Relaxed structures from a DFT study of an O vacancy near the interface of amorphous HfO2 on monolayer WSe2

They can include metastable forms and reference structures, such as a clean host or a free molecule. Learned potentials proposed many of the starting structures, and made any amorphous part.

A periodic cell (H8Hf50O103Se32W16), relaxed in r2SCAN+rVV10:
209
Lattice="13.1978 0 0 0 11.4296 0 0 0 20.1295" pbc="T T T"
Se 8.644 0.63 1.537
Se 6.961 3.475 1.527
Se 10.306 3.474 1.546
Se 5.273 6.342 1.55
Se 8.631 6.366 1.523
Se 6.992 9.23 1.548
Se 1.993 0.625 1.604
Se 11.935 0.632 1.578
Se 5.299 0.651 1.57
Se 0.373 3.477 1.579
Se 3.635 3.456 1.6
Se 2.007 6.345 1.595
Se 11.943 6.335 1.566
Se 0.371 9.201 1.581
Se 3.629 9.235 1.592
Se 10.299 9.215 1.557
W 5.322 2.546 3.236
W 8.634 2.538 3.194
W 11.918 2.531 3.247
W 0.356 5.381 3.248
W 3.65 5.375 3.237
W 6.973 5.395 3.171
W 10.278 5.388 3.2
W 11.921 8.239 3.236
W 5.312 8.275 3.192
W 8.635 8.266 3.202
W 6.982 11.132 3.21
W 10.278 11.113 3.23
W 2.001 2.521 3.275
W 2.014 8.255 3.258
W 0.359 11.098 3.269
W 3.661 11.116 3.255
Se 8.615 6.345 4.842
Se 5.331 6.358 4.826
Se 2.013 0.614 4.943
Se 5.344 0.646 4.903
Se 8.625 0.649 4.884
Se 11.904 0.633 4.924
Se 0.345 3.492 4.927
Se 3.664 3.481 4.921
Se 7.004 3.507 4.851
Se 10.253 3.499 4.883
Se 1.999 6.337 4.898
Se 11.896 6.336 4.907
Se 0.357 9.187 4.928
Se 3.687 9.199 4.911
Se 6.973 9.214 4.862
Se 10.267 9.203 4.897
H 6.128 6.606 6.97
H 2.826 5.887 7.125
H 8.421 7.21 7.267
H 0.378 0.425 7.519
O 5.585 3.484 7.466
O 1.013 2.188 7.744
O 3.535 6.223 7.692
O 0.104 10.943 7.712
O 11.049 2.492 7.808
O 6.258 6.334 7.892
O 8.33 7.902 7.937
Hf 6.124 1.714 8.101
O 2.76 9.525 8.201
O 4.079 1.088 8.278
O 8.108 1.313 8.408
O 13.11 5.111 8.481
Hf 12.72 3.231 8.596
O 1.04 7.718 8.57
Hf 4.941 4.858 8.686
O 10.618 6.451 8.942
O 11.904 8.688 8.87
O 6.077 11.202 8.911
Hf 2.443 1.987 9.066
Hf 3.023 7.68 9.101
O 5.056 8.794 9.128
Hf 0.635 9.708 9.086
O 3.188 3.94 9.198
Hf 4.088 10.645 9.236
Hf 9.957 2.005 9.321
Hf 9.947 8.323 9.268
Hf 6.689 7.672 9.418
Hf 12.645 6.769 9.486
O 8.773 3.7 9.554
O 9.89 11.128 9.707
O 2.103 0.09 9.813
O 8.062 9.227 9.865
Hf 7.828 11.268 9.896
O 4.537 6.554 10.036
O 0.815 2.915 10.227
O 6.34 5.014 10.212
O 11.707 1.318 10.328
O 11.306 3.661 10.284
Hf 9.86 5.195 10.505
O 1.98 6.286 10.602
O 2.239 9.11 10.63
O 8.726 7.014 10.651
O 13.03 10.552 10.915
Hf 7.255 3.276 10.972
O 8.465 1.424 11.105
O 3.202 2.242 11.121
Hf 2.281 4.319 11.065
O 13.157 7.94 11.151
O 10.474 8.937 11.2
O 11.497 6.097 11.32
O 4.327 10.805 11.303
Hf 11.129 11.072 11.367
O 6.4 7.862 11.533
O 7.067 10.499 11.702
Hf 12.573 2.628 11.796
Hf 1.664 10.998 11.812
Hf 5.285 6.054 11.875
O 8.783 4.354 12.032
Hf 1.762 7.733 12.114
Hf 8.434 8.715 12.054
O 6.298 1.882 12.226
O 3.761 4.803 12.292
Hf 4.394 1.283 12.36
O 0.791 4.274 12.373
O 3.833 7.858 12.467
O 0.76 1.272 12.625
O 6.268 4.381 12.615
Hf 11.697 7.633 12.626
Hf 5.28 9.392 12.611
O 11.272 1.198 12.791
O 9.379 10.65 12.871
Hf 7.656 0.512 13.118
O 1.348 9.497 13.154
O 2.946 0.182 13.299
O 11.729 3.699 13.329
O 9.742 8.043 13.494
O 0.456 7.045 13.557
O 11.91 9.509 13.636
O 5.599 11.32 13.624
O 7.137 8.923 13.685
O 8.565 2.249 13.782
O 3.708 2.51 13.917
Hf 7.882 4.228 13.897
O 5.276 6.349 14.02
Hf 13.179 5.042 14.135
O 8.004 6.232 14.072
O 11.428 6.19 14.122
Hf 10.53 2.374 14.276
Hf 1.893 1.558 14.43
Hf 4.394 4.354 14.377
O 2.779 5.558 14.581
O 4.805 9.014 14.638
O 0.671 3.124 14.813
Hf 10.245 10.022 14.772
Hf 0.355 9.424 15.028
O 6.323 3.913 15.116
O 9.617 4.253 15.143
Hf 6.658 7.535 15.089
O 7.72 11.327 15.101
Hf 9.755 6.488 15.163
Hf 3.518 7.273 15.242
O 10.189 0.64 15.338
O 1.248 11.252 15.405
Hf 5.651 10.732 15.558
O 2.039 8.556 15.748
O 10.166 8.349 15.933
O 11.945 10.328 15.988
O 11.515 2.582 16.106
O 13.146 5.188 16.153
O 2.304 2.083 16.437
O 7.964 6.809 16.436
O 5.21 7.066 16.393
O 4.274 3.95 16.484
O 6.097 1.13 16.636
O 6.703 9.327 16.582
O 12.862 8.013 16.85
O 4.031 11.07 16.796
Hf 8.341 0.758 16.933
O 8.166 2.834 16.889
Hf 0.256 3.211 16.886
Hf 6.237 3.389 17.088
O 10.231 5.829 17.094
O 2.962 6.579 17.069
Hf 11.42 0.559 17.158
O 9.639 10.584 17.209
Hf 10.113 3.714 17.269
Hf 1.972 0.15 17.378
O 0.112 1.184 17.586
Hf 1.687 7.998 17.814
Hf 10.834 8.883 17.797
Hf 12.383 6.111 17.924
O 9.998 1.673 18.014
Hf 3.242 3.117 18.044
O 6.463 5.129 18.068
O 11.923 4.081 18.173
Hf 4.747 6.478 18.227
O 1.448 3.774 18.337
Hf 8.177 6.419 18.33
O 1.402 9.951 18.275
Hf 5.103 0.498 18.415
O 7.328 0.044 18.535
Hf 7.109 9.423 18.542
O 8.884 8.347 18.597
O 5.242 2.573 18.659
O 11.801 10.512 18.688
O 3.128 1.133 18.758
O 9.025 4.564 18.929
O 0.824 6.61 18.88
O 6.469 7.493 18.899
O 3.612 8.091 18.905
H 12.752 10.382 18.875
O 11.281 7.39 18.959
O 3.646 4.958 19.122
H 4.119 8.922 19.129
O 5.276 10.079 19.139
H 2.721 5.269 19.215
H 8.507 3.975 19.494

A periodic cell (H8Hf50O103Se32W16, charge +1, net moment 1 μB), relaxed in r2SCAN+rVV10:
209
Lattice="13.1978 0 0 0 11.4296 0 0 0 20.1295" pbc="T T T"
Se 5.326 0.688 1.543
Se 8.642 6.4 1.535
Se 2.027 0.624 1.64
Se 8.649 0.647 1.564
Se 11.954 0.657 1.589
Se 0.385 3.509 1.589
Se 3.654 3.475 1.624
Se 6.969 3.503 1.554
Se 10.322 3.506 1.554
Se 2.029 6.372 1.621
Se 5.291 6.377 1.565
Se 11.961 6.361 1.587
Se 0.387 9.22 1.604
Se 10.316 9.242 1.573
Se 3.643 9.278 1.644
Se 6.999 9.267 1.58
W 8.661 2.564 3.204
W 6.985 5.441 3.19
W 10.289 5.417 3.214
W 5.323 8.29 3.228
W 8.66 8.296 3.221
W 10.304 11.136 3.246
W 6.957 11.192 3.244
W 1.999 2.539 3.279
W 5.336 2.526 3.263
W 11.934 2.558 3.257
W 0.378 5.407 3.27
W 3.683 5.413 3.255
W 2.018 8.274 3.286
W 11.935 8.264 3.257
W 0.362 11.112 3.289
W 3.747 11.178 3.291
Se 8.641 0.681 4.903
Se 11.921 0.665 4.942
Se 0.358 3.514 4.942
Se 3.651 3.501 4.9
Se 7.034 3.526 4.853
Se 10.271 3.527 4.891
Se 2.03 6.359 4.929
Se 5.359 6.378 4.882
Se 8.631 6.375 4.863
Se 11.91 6.359 4.923
Se 3.702 9.234 4.938
Se 6.989 9.248 4.879
Se 10.284 9.233 4.92
Se 2.036 0.633 4.952
Se 5.415 0.711 5.029
Se 0.368 9.208 4.951
H 3.113 6.144 6.957
O 5.369 3.367 7.144
H 8.335 7.483 7.103
H 0.369 0.347 7.492
H 7.408 5.576 7.643
O 3.687 6.248 7.742
O 0.982 2.144 7.757
O 11.04 2.471 7.807
O 0.129 10.877 7.762
O 8.258 7.991 7.926
Hf 6.033 1.688 7.984
O 4.048 1.044 8.313
O 6.723 5.817 8.279
O 2.77 9.45 8.275
O 8.008 1.364 8.498
Hf 4.913 4.636 8.508
O 13.115 5.1 8.522
Hf 12.72 3.218 8.592
O 1.111 7.639 8.685
O 10.575 6.446 8.932
O 11.914 8.658 8.876
O 6.042 11.204 8.939
Hf 2.393 1.94 9.076
Hf 0.673 9.66 9.133
O 3.149 3.901 9.179
Hf 3.089 7.616 9.181
Hf 9.936 8.319 9.238
Hf 9.983 1.984 9.315
O 5.015 8.69 9.292
Hf 4.066 10.6 9.301
Hf 12.595 6.755 9.472
Hf 6.742 7.572 9.472
O 5.924 3.081 9.586
O 8.779 3.716 9.551
O 9.873 11.155 9.703
O 2.084 0.051 9.835
O 8.075 9.206 9.927
Hf 7.812 11.223 9.901
O 5.058 6.204 10.008
O 0.822 2.913 10.243
O 11.732 1.292 10.31
O 11.3 3.633 10.27
Hf 9.874 5.185 10.539
O 8.62 6.94 10.593
O 2.385 6.294 10.731
O 2.256 9.111 10.708
Hf 7.38 3.183 10.971
O 13.025 10.5 10.956
O 8.413 1.383 11.139
O 3.192 2.216 11.138
Hf 2.358 4.253 11.109
O 0.023 7.82 11.158
O 10.451 8.91 11.171
O 11.486 6.109 11.306
O 4.303 10.859 11.351
Hf 11.132 11.063 11.379
O 6.403 7.882 11.596
O 7.013 10.534 11.706
Hf 12.571 2.637 11.797
Hf 1.666 10.991 11.854
Hf 5.132 6.181 12.038
O 8.963 4.237 12.087
O 6.538 4.714 12.118
Hf 8.411 8.708 12.077
Hf 1.752 7.742 12.185
O 6.265 1.985 12.307
O 0.819 4.38 12.341
O 3.871 4.632 12.383
Hf 4.364 1.341 12.463
O 3.876 7.887 12.466
Hf 5.295 9.458 12.627
O 11.195 1.247 12.736
O 0.723 1.272 12.654
Hf 11.678 7.638 12.653
O 9.336 10.631 12.865
Hf 7.628 0.525 13.16
O 1.36 9.502 13.194
O 2.92 0.194 13.351
O 11.8 3.703 13.351
O 9.707 7.942 13.428
O 11.841 9.531 13.622
O 0.387 7.184 13.653
O 7.13 8.958 13.728
O 5.585 11.363 13.661
O 8.486 2.263 13.801
Hf 7.792 4.266 13.82
O 3.607 2.506 14.006
O 7.901 6.242 14.094
O 11.422 6.178 14.118
O 5.178 6.288 14.145
Hf 10.477 2.451 14.235
Hf 0.031 5.096 14.168
Hf 1.815 1.52 14.493
Hf 4.128 4.378 14.52
O 2.572 5.72 14.498
O 4.774 9.039 14.642
O 0.719 3.186 14.838
Hf 10.171 10.094 14.807
O 6.136 3.846 14.91
O 9.522 4.289 15.058
Hf 9.71 6.487 15.125
Hf 6.614 7.58 15.149
Hf 0.277 9.375 15.062
O 7.727 11.317 15.114
O 10.199 0.704 15.281
Hf 3.455 7.353 15.312
O 1.189 11.236 15.458
Hf 5.611 10.747 15.604
O 2.025 8.641 15.82
O 10.131 8.363 15.887
O 11.902 10.347 15.981
O 11.473 2.651 16.071
O 13.136 5.22 16.175
O 7.948 6.852 16.442
O 2.27 2.089 16.492
O 4.165 4.038 16.536
O 5.152 7.181 16.454
O 6.065 1.148 16.622
O 6.666 9.355 16.617
O 8.101 2.887 16.824
O 12.839 8.046 16.829
O 3.995 11.091 16.828
Hf 8.29 0.796 16.937
Hf 0.216 3.239 16.91
Hf 6.168 3.411 16.988
O 10.221 5.825 17.032
Hf 11.382 0.598 17.126
O 2.91 6.589 17.084
O 9.606 10.615 17.1
Hf 10.063 3.745 17.248
Hf 1.935 0.153 17.425
O 0.059 1.211 17.585
Hf 10.777 8.904 17.767
Hf 12.338 6.12 17.93
Hf 1.647 8.031 17.873
O 9.937 1.7 17.97
O 6.419 5.152 17.967
Hf 3.182 3.13 18.122
O 11.87 4.096 18.171
Hf 4.713 6.486 18.26
Hf 8.135 6.45 18.343
O 1.361 9.973 18.342
O 1.388 3.797 18.373
O 7.299 0.063 18.531
Hf 5.079 0.533 18.454
O 5.226 2.622 18.589
O 8.839 8.391 18.565
Hf 7.052 9.446 18.605
O 11.692 10.554 18.67
O 3.106 1.152 18.802
O 8.98 4.593 18.901
O 0.76 6.642 18.9
O 11.209 7.403 18.915
O 6.439 7.491 18.922
O 3.568 8.094 18.931
H 12.615 10.446 18.965
O 5.224 10.102 19.144
O 3.608 4.977 19.155
H 4.056 8.926 19.179
H 2.697 5.298 19.313
H 8.499 4.013 19.51

A periodic cell (H8Hf50O103Se32W16, charge +2), relaxed in HSE06+D3(BJ):
209
Lattice="13.1978 0 0 0 11.4296 0 0 0 20.1295" pbc="T T T"
Se 8.687 0.701 1.649
Se 10.332 3.528 1.648
Se 8.664 6.412 1.63
Se 11.979 6.397 1.638
Se 7.038 9.294 1.642
Se 10.336 9.274 1.643
Se 2.065 0.691 1.711
Se 5.352 0.71 1.717
Se 11.985 0.69 1.662
Se 0.43 3.527 1.673
Se 3.695 3.518 1.712
Se 7.004 3.534 1.663
Se 2.057 6.407 1.672
Se 5.33 6.403 1.658
Se 0.424 9.269 1.663
Se 3.685 9.312 1.685
W 8.675 2.599 3.313
W 11.963 2.589 3.321
W 0.398 5.447 3.309
W 3.691 5.443 3.322
W 10.325 5.448 3.278
W 7.017 5.452 3.287
W 2.065 8.317 3.325
W 5.362 8.348 3.276
W 8.678 8.322 3.284
W 11.969 8.299 3.299
W 0.413 11.162 3.343
W 7.051 11.181 3.314
W 10.331 11.172 3.308
W 2.058 2.584 3.374
W 5.37 2.62 3.35
W 3.706 11.173 3.373
Se 5.361 6.438 4.885
Se 8.677 6.406 4.913
Se 7.029 9.26 4.941
Se 2.046 0.673 5.019
Se 5.421 0.709 5.003
Se 8.698 0.697 4.966
Se 11.958 0.692 4.981
Se 0.385 3.564 4.982
Se 3.712 3.562 5.015
Se 7.037 3.565 4.984
Se 10.316 3.567 4.956
Se 2.026 6.404 4.951
Se 11.948 6.401 4.96
Se 0.404 9.244 4.977
Se 3.726 9.244 4.983
Se 10.323 9.257 4.954
H 5.921 6.62 6.998
H 2.852 5.804 7.115
H 8.471 7.071 7.274
H 0.373 0.397 7.525
O 1.018 2.129 7.724
O 3.56 6.162 7.663
O 0.112 10.912 7.703
Hf 6.095 1.433 7.837
O 11.06 2.443 7.787
O 6.2 6.245 7.846
O 8.37 7.753 7.948
O 4.079 0.995 8.195
O 2.78 9.444 8.165
O 8.024 1.229 8.314
O 13.119 5.066 8.459
O 1.03 7.69 8.515
Hf 12.736 3.191 8.559
Hf 4.911 4.903 8.8
O 10.666 6.408 8.947
O 11.926 8.648 8.871
O 6.065 11.164 8.857
Hf 2.444 1.916 9.041
O 5.955 3.056 8.979
O 3.197 3.867 9.113
Hf 2.966 7.61 9.079
Hf 0.613 9.672 9.073
O 5.042 8.63 9.217
Hf 4.067 10.513 9.237
Hf 9.985 1.992 9.315
Hf 9.988 8.273 9.259
Hf 6.816 7.509 9.444
O 8.8 3.712 9.47
Hf 12.704 6.713 9.502
O 9.895 11.13 9.689
O 2.133 0.019 9.788
O 8.09 9.179 9.81
Hf 7.872 11.211 9.85
O 4.267 6.272 10.1
O 0.831 2.872 10.193
O 11.303 3.613 10.25
O 6.475 5.375 10.181
O 11.707 1.291 10.311
Hf 9.915 5.17 10.479
O 1.778 6.23 10.563
O 8.759 7.006 10.634
O 2.244 9.047 10.588
Hf 7.263 3.364 10.826
O 8.427 1.461 10.948
O 13.044 10.546 10.891
Hf 2.273 4.292 11.028
O 3.233 2.206 11.05
O 13.138 7.961 11.151
O 10.475 8.932 11.185
O 11.526 6.064 11.316
O 4.312 10.773 11.282
Hf 11.147 11.051 11.365
O 6.387 7.84 11.515
O 7.081 10.485 11.632
Hf 12.594 2.58 11.786
Hf 1.673 10.954 11.805
O 8.736 4.323 11.941
Hf 5.246 6.075 11.917
O 6.264 1.849 11.969
Hf 8.444 8.714 12.042
Hf 1.73 7.696 12.101
O 3.719 4.774 12.303
Hf 4.379 1.284 12.354
O 0.814 4.197 12.359
O 3.836 7.819 12.412
O 6.256 4.362 12.471
O 0.757 1.222 12.607
Hf 11.69 7.62 12.623
Hf 5.276 9.374 12.563
O 11.263 1.181 12.763
O 9.356 10.646 12.836
Hf 7.636 0.515 13.049
O 1.358 9.452 13.139
O 2.936 0.166 13.28
O 11.723 3.668 13.283
O 0.435 6.993 13.517
O 9.723 8.033 13.477
O 7.121 8.922 13.645
O 11.906 9.483 13.628
O 5.605 11.34 13.555
O 8.531 2.244 13.675
Hf 7.83 4.216 13.825
O 3.681 2.491 13.895
O 7.963 6.21 14.044
O 5.25 6.307 14.027
Hf 13.154 5.005 14.107
O 11.405 6.166 14.094
Hf 10.494 2.379 14.24
Hf 1.872 1.532 14.424
Hf 4.308 4.346 14.393
O 2.741 5.587 14.593
O 4.794 9.014 14.582
O 0.649 3.093 14.803
Hf 10.234 10.015 14.773
O 6.268 3.851 15.023
Hf 0.343 9.415 15.034
O 7.686 11.346 15.031
O 9.568 4.231 15.061
Hf 9.724 6.464 15.129
Hf 6.634 7.547 15.064
O 10.167 0.647 15.288
Hf 3.497 7.287 15.261
O 1.25 11.232 15.4
Hf 5.633 10.747 15.508
O 2.028 8.56 15.764
O 10.21 8.315 15.904
O 11.942 10.343 15.95
O 11.475 2.587 16.077
O 13.115 5.17 16.118
O 2.301 2.069 16.421
O 7.959 6.876 16.395
O 5.198 7.103 16.386
O 4.253 3.956 16.471
O 6.093 1.119 16.596
O 6.664 9.36 16.555
O 8.147 2.827 16.838
O 12.873 8.019 16.845
O 4.033 11.072 16.777
Hf 8.317 0.747 16.879
Hf 0.228 3.206 16.875
Hf 6.222 3.385 17.029
Hf 11.397 0.556 17.116
O 10.156 5.785 17.052
O 2.966 6.602 17.087
O 9.626 10.556 17.088
Hf 10.085 3.691 17.262
Hf 1.959 0.153 17.376
O 0.087 1.179 17.549
Hf 1.676 8.008 17.839
Hf 10.794 8.869 17.78
Hf 12.379 6.111 17.894
O 9.962 1.645 17.972
Hf 3.23 3.112 18.032
O 6.467 5.14 17.981
O 11.899 4.081 18.143
Hf 4.747 6.48 18.219
O 1.439 3.77 18.308
Hf 8.178 6.419 18.277
O 1.395 9.959 18.279
Hf 5.101 0.493 18.375
O 7.332 0.025 18.488
Hf 7.07 9.417 18.517
O 5.248 2.564 18.605
O 8.858 8.362 18.581
O 3.132 1.135 18.744
O 11.75 10.512 18.658
O 9 4.566 18.93
O 0.789 6.618 18.877
O 11.225 7.347 18.906
O 6.468 7.476 18.898
H 12.694 10.39 18.855
O 3.607 8.071 18.955
O 3.669 4.94 19.133
H 4.099 8.898 19.184
O 5.281 10.104 19.169
H 2.755 5.253 19.253
H 8.492 3.997 19.514

A periodic cell (H8Hf50O103Se32W16, charge +1, net moment 1 μB), relaxed in HSE06+D3(BJ):
209
Lattice="13.1978 0 0 0 11.4296 0 0 0 20.1295" pbc="T T T"
Se 8.61 0.66 1.643
Se 6.935 3.48 1.635
Se 10.256 3.479 1.644
Se 11.909 6.346 1.632
Se 5.261 6.354 1.633
Se 8.597 6.369 1.613
Se 0.348 9.218 1.647
Se 10.267 9.231 1.631
Se 6.971 9.253 1.623
Se 1.979 0.647 1.681
Se 11.906 0.647 1.65
Se 5.285 0.671 1.669
Se 0.353 3.482 1.665
Se 3.624 3.466 1.695
Se 1.986 6.351 1.661
Se 3.609 9.258 1.654
W 5.29 8.3 3.247
W 11.89 2.54 3.313
W 5.307 2.559 3.333
W 8.591 2.557 3.306
W 0.33 5.398 3.303
W 3.628 5.393 3.302
W 6.946 5.399 3.255
W 10.251 5.402 3.268
W 1.994 8.268 3.304
W 8.608 8.278 3.267
W 11.896 8.251 3.287
W 0.336 11.113 3.322
W 3.64 11.129 3.318
W 6.959 11.142 3.295
W 10.257 11.125 3.295
W 1.985 2.531 3.352
Se 10.238 3.52 4.947
Se 1.97 6.357 4.937
Se 5.301 6.391 4.865
Se 8.594 6.357 4.896
Se 11.876 6.354 4.95
Se 3.661 9.211 4.95
Se 6.947 9.216 4.917
Se 10.248 9.211 4.942
Se 1.987 0.617 4.988
Se 8.607 0.649 4.956
Se 11.885 0.64 4.971
Se 5.336 0.663 4.997
Se 0.318 3.511 4.971
Se 3.65 3.506 4.998
Se 6.949 3.509 4.985
Se 0.336 9.198 4.958
H 5.92 6.662 6.99
H 2.886 5.881 7.066
H 8.509 7.099 7.261
H 0.408 0.419 7.511
O 1.048 2.14 7.738
O 3.566 6.198 7.674
O 0.149 10.935 7.702
O 11.087 2.469 7.8
O 6.205 6.291 7.838
Hf 6.143 1.508 7.892
O 8.418 7.76 7.957
O 2.826 9.467 8.188
O 4.138 1.024 8.274
O 8.081 1.284 8.37
O 13.154 5.089 8.47
O 1.06 7.724 8.522
Hf 12.769 3.213 8.559
Hf 4.928 4.93 8.791
O 6.14 11.086 8.757
O 11.962 8.673 8.888
O 10.713 6.425 8.974
Hf 2.473 1.924 9.058
O 5.995 3.128 9.052
O 3.221 3.875 9.112
Hf 2.991 7.631 9.099
Hf 0.651 9.704 9.075
Hf 4.147 10.527 9.228
Hf 10.003 2.011 9.318
Hf 10.03 8.287 9.271
O 5.059 8.605 9.257
Hf 6.864 7.518 9.445
O 8.836 3.74 9.492
Hf 12.754 6.733 9.524
O 9.915 11.146 9.7
O 2.16 0.027 9.803
O 8.133 9.189 9.828
Hf 7.886 11.219 9.841
O 4.22 6.227 10.131
O 0.859 2.896 10.2
O 6.498 5.459 10.172
O 11.729 1.308 10.318
O 11.343 3.635 10.262
Hf 9.955 5.188 10.503
O 1.747 6.251 10.574
O 2.252 9.062 10.613
O 8.799 7.021 10.652
Hf 7.292 3.377 10.832
O 13.061 10.567 10.896
O 8.441 1.472 10.98
Hf 2.308 4.323 11.021
O 3.25 2.232 11.068
O 13.152 7.991 11.178
O 10.504 8.95 11.201
O 11.566 6.075 11.345
O 4.367 10.796 11.272
Hf 11.164 11.073 11.369
O 6.414 7.86 11.527
O 7.105 10.502 11.634
Hf 12.62 2.603 11.786
Hf 1.684 10.963 11.808
Hf 5.263 6.1 11.913
O 6.282 1.878 11.997
O 8.775 4.341 11.961
Hf 8.469 8.734 12.046
Hf 1.743 7.716 12.119
O 3.742 4.781 12.322
Hf 4.398 1.298 12.357
O 0.848 4.214 12.364
O 6.293 4.396 12.448
O 3.858 7.837 12.413
O 0.776 1.235 12.614
Hf 11.708 7.639 12.639
Hf 5.304 9.392 12.563
O 11.283 1.203 12.768
O 9.378 10.664 12.845
Hf 7.656 0.538 13.045
O 1.374 9.467 13.154
O 2.958 0.173 13.275
O 11.747 3.688 13.287
O 0.449 7.019 13.541
O 9.742 8.052 13.49
O 11.924 9.502 13.647
O 5.627 11.354 13.56
O 8.55 2.263 13.691
O 7.146 8.941 13.653
Hf 7.847 4.234 13.827
O 3.699 2.498 13.908
O 5.266 6.32 14.032
Hf 13.179 5.021 14.106
O 7.979 6.227 14.053
O 11.423 6.181 14.11
Hf 10.514 2.397 14.24
Hf 1.889 1.539 14.423
Hf 4.309 4.363 14.395
O 2.746 5.612 14.589
O 4.818 9.028 14.585
O 0.67 3.105 14.803
Hf 10.249 10.031 14.779
O 6.272 3.861 15.011
O 7.704 11.367 15.037
O 9.585 4.25 15.067
Hf 9.741 6.481 15.136
Hf 6.652 7.564 15.069
Hf 0.355 9.418 15.053
O 10.191 0.663 15.289
Hf 3.519 7.306 15.26
O 1.262 11.247 15.405
Hf 5.654 10.762 15.513
O 2.067 8.59 15.766
O 10.222 8.333 15.916
O 11.953 10.353 15.968
O 11.493 2.602 16.078
O 13.139 5.18 16.116
O 2.311 2.084 16.426
O 7.973 6.889 16.404
O 5.215 7.119 16.389
O 4.26 3.975 16.474
O 6.107 1.137 16.6
O 6.682 9.375 16.562
O 8.158 2.847 16.833
O 12.914 8.029 16.814
O 4.049 11.094 16.776
Hf 8.325 0.767 16.884
Hf 0.246 3.218 16.875
Hf 6.23 3.397 17.02
Hf 11.41 0.575 17.119
O 10.176 5.803 17.056
O 2.98 6.609 17.08
O 9.632 10.58 17.092
Hf 10.099 3.71 17.26
Hf 1.974 0.166 17.377
O 0.099 1.193 17.553
Hf 1.697 8.021 17.832
Hf 10.787 8.895 17.792
Hf 12.395 6.128 17.881
O 9.972 1.666 17.97
Hf 3.24 3.127 18.04
O 6.478 5.151 17.976
O 11.914 4.1 18.137
Hf 4.756 6.487 18.219
O 1.448 3.782 18.312
Hf 8.181 6.429 18.289
O 1.409 9.97 18.274
Hf 5.113 0.51 18.386
O 7.338 0.038 18.491
Hf 7.073 9.431 18.531
O 5.258 2.583 18.597
O 8.867 8.376 18.586
O 3.143 1.148 18.746
O 11.747 10.535 18.668
O 9.012 4.579 18.923
O 0.803 6.632 18.864
O 11.254 7.374 18.895
O 6.476 7.485 18.895
O 3.623 8.085 18.935
H 12.686 10.413 18.885
O 3.677 4.951 19.131
H 4.112 8.91 19.176
O 5.279 10.11 19.153
H 2.767 5.264 19.272
H 8.53 4.01 19.53
